Simulation summary

1. IM2 (aqueous Si–Ge cleavage by HF2⁻, SiH2(GeH3)-GeH3 cluster model of SiGe), 2 further explicit waters, etchant at 1 mol/L, associative path; at this point: with the bond broken and a new group on the center: B3LYP-D4/C-PCM Si–Ge distance to the leaving group 4.022 Å, interatomic distance between Si and F in the new bond 1.652 Å, angle of the new bond relative to the bond to the leaving group 69 degrees
2. first intermediate in the aqueous oxidation of the Si-Ge bond of Si(OH)3-GeH3 (a cluster model of SiGe) by H2O2 with F⁻, 3 further explicit waters, etchant at 1 mol/L, its parts already together, multistep oxidation; at this point: adduct: B3LYP-D4/C-PCM Si–Ge distance to the leaving group 2.407 Å, interatomic distance between Si and F in the new bond 1.776 Å, angle of the new bond relative to the bond to the leaving group 85 degrees
3. first transition state (TS1) for HF2⁻ attack on SiH2(GeH3)-GeH3 (a cluster representing SiGe) leading to Si–Ge bond rupture in water, 2 further explicit waters, etchant at 1 mol/L, associative path; at this point: Si-F forms: B3LYP-D4/C-PCM Si–Ge distance to the leaving group 2.389 Å, modulus of the imaginary frequency ωi 91 cm⁻¹, internuclear distance of the nascent Si–F bond 2.099 Å, angle θ between the incipient bond and the bond to the leaving group (LG) 88 degrees
4. the first transition state in the aqueous cleavage of the Si-Ge bond of Si(OH)3-Ge(GeH3)3 (a cluster model of SiGe) by F⁻, 3 further explicit waters, etchant at 1 mol/L, associative path; at this point: Si-F forms: B3LYP-D4/C-PCM Si–Ge distance to the leaving group 2.386 Å, modulus of the imaginary frequency ωi 153 cm⁻¹, internuclear distance of the nascent Si–F bond 2.248 Å, angle θ between the incipient bond and the bond to the leaving group (LG) 82 degrees
5. first intermediate in the aqueous oxidation of the Si-Ge bond of SiH2(OH)-GeH3 (a cluster model of SiGe) by peracetic acid with HF, 3 further explicit waters, etchant at 1 mol/L, its parts already together, multistep oxidation; at this point: adduct: B3LYP-D4/C-PCM Si–Ge distance to the leaving group 2.389 Å, interatomic distance between Si and F in the new bond 1.708 Å, angle of the new bond relative to the bond to the leaving group 100 degrees
6. first transition state in the aqueous cleavage of the Si-Ge bond of Si(OH)2-Ge on an edge of a ten-atom cage cut from silicon and capped with H, as on a (100) face, with Si elsewhere (a cluster model of SiGe) by OH⁻, 3 further explicit waters, etchant at 1 mol/L, associative path; at this point: Si-O forms: B3LYP-D4/C-PCM Si–Ge distance to the leaving group 2.439 Å, modulus of the imaginary frequency ωi 187 cm⁻¹, internuclear distance of the nascent Si–O bond 2.400 Å, angle θ between the incipient bond and the bond to the leaving group (LG) 172 degrees
7. transition state in the aqueous oxidation of the Si-Ge bond of SiH2(GeH3)-GeH3 (a cluster model of SiGe) by HOCl, 3 further explicit waters, etchant at 1 mol/L, one-step oxidation; at this point: Si-O forms, Ge-O forms, Si-Ge breaks, O-Cl breaks and H transfer: B3LYP-D4/C-PCM Si–Ge distance to the leaving group 2.484 Å, modulus of the imaginary frequency ωi 366 cm⁻¹, internuclear distance of the nascent Si–O bond 1.850 Å, angle θ between the incipient bond and the bond to the leaving group (LG) 76 degrees
8. second transition state in the aqueous cleavage of the Si-Ge bond of SiH2(OH)-GeH3 (a cluster model of SiGe) by F⁻ with NH4⁺, 3 further explicit waters, etchant at 1 mol/L, its parts already together, associative path; at this point: Si-Ge breaks: B3LYP-D4/C-PCM Si–Ge distance to the leaving group 3.290 Å, modulus of the imaginary frequency ωi 37 cm⁻¹
9. the transition state in the aqueous oxidation of the Si-Ge bond of SiH(GeH3)2-GeH3 (a cluster model of SiGe) by H2O2 with HCl, 3 further explicit waters, etchant at 1 mol/L, its parts already together, one-step oxidation; at this point: Si-O forms, Ge-O forms, Si-Ge breaks, O-O breaks and 2 H transfers: B3LYP-D4/C-PCM Si–Ge distance to the leaving group 2.460 Å, modulus of the imaginary frequency ωi 423 cm⁻¹, internuclear distance of the nascent Si–O bond 1.928 Å, angle θ between the incipient bond and the bond to the leaving group (LG) 75 degrees
10. fourth intermediate in the aqueous cleavage of the Si-Ge bond of Si(OH)F2-GeH3 (a cluster model of SiGe) by HF2⁻, 3 further explicit waters, etchant at 1 mol/L, associative path; at this point: with the bond broken and a new group on the center: B3LYP-D4/C-PCM Si–Ge distance to the leaving group 5.527 Å
11. second transition state in the aqueous oxidation of the Si-Ge bond of SiF3-Ge(GeH3)3 (a cluster model of SiGe) by peracetic acid, 3 further explicit waters, etchant at 1 mol/L, multistep oxidation; at this point: Si-O forms: B3LYP-D4/C-PCM Si–Ge distance to the leaving group 2.391 Å, modulus of the imaginary frequency ωi 80 cm⁻¹, internuclear distance of the nascent Si–O bond 2.605 Å, angle θ between the incipient bond and the bond to the leaving group (LG) 171 degrees
12. intermediate 1 for oxidative attack of H2SO5 on the Si-Ge bond of SiH(OH)2-GeH3 (SiGe model cluster) in aqueous solution, 3 further explicit waters, etchant at 1 mol/L, its parts already together, multistep oxidation; at this point: adduct: B3LYP-D4/C-PCM Si–Ge distance to the leaving group 2.405 Å
13. Si(OH)3-Ge(GeH3)3 in water, before any attack on the bond shown by the dash: B3LYP-D4/C-PCM Si–Ge distance to the leaving group 2.380 Å
14. the second intermediate in the aqueous cleavage of the Si-Ge bond of SiF3-Ge(SiH3)3 (a cluster model of SiGe) by HF, 3 further explicit waters, etchant at 1 mol/L, associative path; at this point: with the bond broken and a new group on the center: B3LYP-D4/C-PCM Si–Ge distance to the leaving group 4.138 Å
15. the second intermediate in the aqueous cleavage of the Si-Ge bond of SiF3-Ge(SiH3)3 (a cluster model of SiGe) by F⁻, 3 further explicit waters, etchant at 1 mol/L, associative path; at this point: adduct: B3LYP-D4/C-PCM Si–Ge distance to the leaving group 2.484 Å, interatomic distance between Si and O in the new bond 1.956 Å, angle of the new bond relative to the bond to the leaving group 91 degrees
16. first transition state for breaking the Si-Ge bond between SiH2(OH) and GeH3 (SiGe cluster model) by HF2⁻ in the presence of NH4⁺ in water, 3 further explicit waters, etchant at 1 mol/L, its parts already together, associative path; at this point: Si-F forms and 2 H transfers: B3LYP-D4/C-PCM Si–Ge distance to the leaving group 2.390 Å, modulus of the imaginary frequency ωi 189 cm⁻¹, internuclear distance of the nascent Si–F bond 2.386 Å, angle θ between the incipient bond and the bond to the leaving group (LG) 78 degrees